Calculated properties

With r2SCAN meta-GGA, we obtain for neutral antisite germanium on the tin sublattice (Ge_{Sn}) in ordered Sn0.5Ge0.25Si0.25 [#122] (32-atom simulation cell, with respect to the elemental phases) a defect formation enthalpy ΔHf of 0.07 eV.
Calculations on the Sr2AsI(11-20) surface [#166] (film thickness 13.7 Å) with DFT (PBEsol) yield a calculated energy band gap of 1.15 eV.
Calculations on a scandium-on-zirconium substitution (Sc_{Zr}) in CaZrP2 [#166] (site fraction 1/7) with r2SCAN meta-GGA yield a substitution energy E_sub of 0.33 eV.
Calculations on a neutral O interstitial in ZnAt2 [I-42d] (30-atom cell, Zn-rich) with DFT (PBEsol) yield a defect formation enthalpy ΔHf of -0.22 eV.
With DFT (PBEsol), we obtain for the LaZrSi(1 0 0) surface [#129] (film thickness 8.5 Å) a work function of 2.99 eV.
Calculations on FePt4 [#87] with DFT-LDA yield a magnetic moment of 0.73 μ_B/atom.
Calculations on monoclinic Cu2SiS3 [Cc] with DFT-LDA (remark: doubtful: it includes the strain energy of another functional's geometry) yield an E_f of -0.53 eV per atom.
Calculations on Lu substituting for Y in YScSb2 [R-3m] (1 in 7) with r2SCAN meta-GGA yield a density of states within about 0.4 eV of the Fermi energy of 0.143 states/eV per atom.
Calculations on Sr4CuAg3Zn2 [#8] with MACE-MPA-0 (machine-learned potential) yield a vt (polycrystal) of 1.552 km s⁻¹ and a Debye temperature from elastic constants of 170.3 K.
Calculations on the BPSe4(1 0 0) surface [#82] (film thickness 5.6 Å) with r2SCAN+rVV10 (remark: doubtful: it includes the strain energy of another functional's geometry) yield a surface energy γ of 0.41 J/m^2.
With r2SCAN meta-GGA, we obtain for an arsenic-on-silicon substitution (As_{Si}) in ZrPtSi [#62] (site fraction 1/8) a cell length a of 6.638 Å, a unit-cell edge length b of 3.927 Å, a c of 7.588 Å, a ⟨dNN⟩ (dopant site, 9-fold coordination) of 2.722 Å and a volumetric strain based on volume per atom of 0.767 %.
Calculations on a mercury-on-indium substitution (Hg_{In}) in ordered In0.8Al0.2As [#82] (site fraction 1/16) with WC yield a calculated E_gap (HOMO-LUMO) of 0.000 eV.
With HSE06 hybrid DFT, we obtain for the (11-20) surface of Pt7Ni2 [P-31m] (9.4 Å film) a density of states within about 0.2 eV of the Fermi energy of 0.419 states/eV per atom, a spin polarisation in the vicinity of the Fermi level of -17.91 % and a largest on-site spin moment of 1.529 μB.
Calculations on the InAl2P2As(10-10) surface [#186] (film thickness 3.5 Å) with HSE06 hybrid DFT yield an average nearest-neighbor distance of 2.348 Å, a film thickness measured between the outermost atomic centers of 3.056 Å and a shortest interatomic distance of 2.289 Å.
Calculations on the (100) surface of BaPdInSn2 [I4mm] (7.3 Å film) with DFT-LDA yield a work function of 3.53 eV.
With DFT-LDA, we obtain for a niobium-on-titanium substitution (Nb_{Ti}) (site 2 of 2) in Ti4SnPN2 [#187] (site fraction 1/16) a density of states within about 0.4 eV of the Fermi energy of 0.532 states/eV per atom.
Calculations on ScTl2SbTe4 [#10] with r2SCAN+rVV10 yield a calculated maximum gap around the Fermi energy of 0.265 eV and a calculated E_gap (HOMO-LUMO) of 0.265 eV.
Calculations on a nanosheet of CeH2P2O6 [#164] (3 monolayers) with r2SCAN+D4 yield an ionization energy of 7.01 eV.
Calculations on Sr3MgCu3 [#11] with r2SCAN meta-GGA yield a cell length a of 4.381 Å, a unit-cell edge length b of 14.91 Å and a c of 6.189 Å.
With HSE06 hybrid DFT, we obtain for Sr2CaPd4In3 [#115] a density of states within about 0.4 eV of the Fermi energy of 0.453 states/eV per atom.
With HSE12s, we obtain for the (001) surface of Au3In2Bi2 [C2/m] (11.5 Å film) a density of states within about 0.2 eV of the Fermi energy of 0.309 states/eV per atom.
With r2SCAN meta-GGA, we obtain for the RuCo2Ni2(1 0 0) surface [#12] (film thickness 10.8 Å) an average nearest-neighbor distance of 2.432 Å, a film thickness measured between the outermost atomic centers of 9.939 Å and a shortest interatomic distance of 2.378 Å.
With HSE06 hybrid DFT, we obtain for a tin-on-phosphorus substitution (Sn_{P}) in Sr2P2O7 [#12] (with 16.7% tin) a calculated maximum gap around the Fermi energy of 3.466 eV, a calculated E_gap (HOMO-LUMO) of 2.221 eV, a net spin magnetisation per cell of 1 μB and a largest on-site spin moment of 0.831 μB.
With r2SCAN meta-GGA, we obtain for the Y3Ag2Al(10-10) surface [#164] (film thickness 8.7 Å) a density of states within about 0.2 eV of the Fermi energy of 0.739 states/eV per atom.
With HSEsol, we obtain for the Zr3CoBi(0 0 1) surface [#11] (film thickness 13.9 Å) a calculated energy band gap of 0.00 eV.
With DFT (PBEsol), we obtain for a rhodium-on-platinum substitution (Rh_{Pt}) (site 3 of 3) in tetragonal Pt3Al [#127] (site fraction 1/24) a substitution energy E_sub of 0.28 eV.
With r2SCAN meta-GGA, we obtain for a palladium-on-platinum substitution (Pd_{Pt}) (next to 12 Cu) in Pt3AgCu8 [#47] (site fraction 1/12) a cell length a of 3.640 Å, a unit-cell edge length b of 3.778 Å, a c of 11.30 Å, a ⟨dNN⟩ (dopant site, 12-fold coordination) of 2.611 Å and a volumetric strain based on volume per atom of -0.059 %.
With HSE06 hybrid DFT, we obtain for an antimony-on-sulfur substitution (Sb_{S}) (next to 4 Cd) in ordered Cd0.75Hg0.25S [#115] (site fraction 1/16) a calculated E_gap (HOMO-LUMO) of 0.000 eV.
Calculations on a neutral lithium interstitial defect (Li_{i}) in In3Al2N3As2 [#8] (30-atom simulation cell, with respect to the elemental phases) with vdW-DF-cx (remark: doubtful: it includes the strain energy of another functional's geometry) yield a defect formation enthalpy ΔHf of 0.00 eV.
With r2SCAN meta-GGA, we obtain for the (110) surface of RuB [I41md] (9.0 Å film) a surface energy γ of 2.82 J/m^2.
Calculations on the ordered Ga0.6Al0.4As0.6Sb0.4(0 1 0) surface [#8] (film thickness 8.3 Å) with r2SCAN+rVV10 yield an EA of 4.06 eV.
With HISS, we obtain for ordered ZnS0.25Se0.75 [#156] a calculated min. direct gap of 2.910 eV.